First-principles data

[ωB97X-D3(BJ)] transition state of the gas-phase silylation Ir(Me-amd)(CO)2 + Si2H6 → Ir(SiH3)(CO)2 + SiH3N(C(CH3)(NCH3))(CH3), singlet path, step 2 of 2; Me-amd: N,N'-dimethylacetamidinate: Ir-N distance (bond that the reaction breaks) = 2.12 Å, Ir-N Mayer bond order (bond that the reaction breaks) = 0.53, Si-Si distance (bond that the reaction breaks) = 3.54 Å, Si-Si Mayer bond order (bond that the reaction breaks) = 0.03, Ir-Si distance (bond that the reaction forms) = 2.43 Å, Ir-Si Mayer bond order (bond that the reaction forms) = 0.80
[ωB97X-D3(BJ)] product complex of the gas-phase ligand exchange Ir(Me-amd)(CO)2 + Al(CH3)3 → Ir(CH3)(CO)2 + Al(Me-amd)(CH3)2, singlet; Me-amd: N,N'-dimethylacetamidinate: Ir-N distance (bond that the reaction breaks) = 2.08 Å, Ir-N Mayer bond order (bond that the reaction breaks) = 0.47, Al-C distance (bond that the reaction breaks) = 3.27 Å, Al-C Mayer bond order (bond that the reaction breaks) = 0.06, Ir-C distance (bond that the reaction forms) = 2.10 Å, Ir-C Mayer bond order (bond that the reaction forms) = 0.90